Calculated properties

crystal, system, method, remark, result
amorphous InGaZnO₄, "O atom (bonded to 1 In, 1 Ga and 1 Zn; 3.25 Å from the defect) at an O vacancy (charge 0; the missing O was bonded to 1 In and 2 Zn; nearest metals Zn at 1.9 Å, In at 1.9 Å, Zn at 2.3 Å, Ga at 2.8 Å and Ga at 3.0 Å)", LAK on r2SCAN geometries, such values missed their lab check; a learned potential made the glass, oxygen-17 quadrupolar coupling C_Q 4.90 MHz
HCN on the bare copper (111) surface, "molecular adsorption, coverage 1.14 nm⁻²", rev-vdW-DF2, -, length of the shortest adsorbate-to-surface N-Cu bond 1.97 Å
reaction Ta((CH3)3CN)(N(CH3)2)3* → Ta(CH3C(CH2)(CH3)N)(N(CH3)2)3* + H* on Si-terminated TaSi2(10-12), -, r2SCAN+rVV10//rev-vdW-DF2, the same calculation in rev-vdW-DF2 missed its lab check, activation energy (Ea) relative to the adsorbed reactant state 1.43 eV; ETS − E(gas-phase reactant) -1.15 eV
aqueous cleavage of the Si-F bond of Si(OSiH3)2(OH)-F (a cluster model of fluorinated SiO2) by water, "model with 3 extra explicit waters, reacting associatively in pure water", PBE0-D3(BJ)/SMD//B3LYP-D4, this method missed its lab check, "product-complex free energy at 25 °C, referenced to the free reactants 22.0 kJ/mol"